DFT results

1. Ra2SeS (R-3m): DFT-r2SCAN electronic band gap at the r2SCAN level without SOC 2.64 eV
2. orthorhombic TlK4F5 (Immm): DFT-r2SCAN electronic band gap at the r2SCAN level without SOC 3.94 eV
3. tetragonal AgBaTeCl (P4/nmm): DFT-r2SCAN electronic band gap at the r2SCAN level without SOC 1.72 eV
4. NaYF4 (P4/mmm): DFT-r2SCAN electronic band gap at the r2SCAN level without SOC 7.78 eV
5. TeF6 (Pnma): DFT-r2SCAN electronic band gap at the r2SCAN level without SOC 5.62 eV
6. ZnTaNbO6 (P-31c): DFT-r2SCAN electronic band gap at the r2SCAN level without SOC 3.43 eV
7. Li2AgInCl6 (R3): DFT-r2SCAN electronic band gap at the r2SCAN level without SOC 2.75 eV
8. orthorhombic scandium oxide fluoride (Pnma): DFT-r2SCAN electronic band gap at the r2SCAN level without SOC 5.50 eV
9. monoclinic ordered Rb0.5Na0.5YCl4 (P2/m): DFT-r2SCAN electronic band gap at the r2SCAN level without SOC 4.64 eV
10. triclinic C24H32N4O6 (P-1): DFT-r2SCAN electronic band gap at the r2SCAN level without SOC 3.08 eV
11. trigonal CeRb2As2O6 (P-3m1): DFT-r2SCAN electronic band gap at the r2SCAN level without SOC 1.59 eV
12. tetragonal HgFr2Cl4 (I4/mmm): DFT-r2SCAN electronic band gap at the r2SCAN level without SOC 1.88 eV